Crystal	Symmetry	Theory	Optical dielectric constant calculated with r2SCAN	expt.
CdCsLaSe3	Cmcm	r²SCAN	4.96	-
GeOSr3	Pnma	r²SCAN	11.23	-
Ca3I3Sb	I4132	r²SCAN	4.80	-
zircon-type HfO4Si	-	r²SCAN	3.71	HfO4Si (phase not stated): electronic permittivity = 3.8
MgO4Sc2	Pnma	r²SCAN	3.92	-
CdMg2O3	P-3m1	r²SCAN	3.78	-
rock-salt OZn	Fm-3m	r²SCAN	4.73	OZn (wurtzite, P63mc): electronic permittivity = 3.72 (low temperature)